Simulation summary

## D019 Fe₃Sn (P6₃/mmc)
PBEsol+DMFT results
maximum dynamically screened moment of a d shell in the paramagnetic state: 1.887 μB
instantaneous d-shell moment (maximum over sites): 2.383 μB

## monoclinic As₂SbSe₆ (C2/c), (110) surface plane, 15.8 Å thin film
HSEsol results
WF: 5.1 eV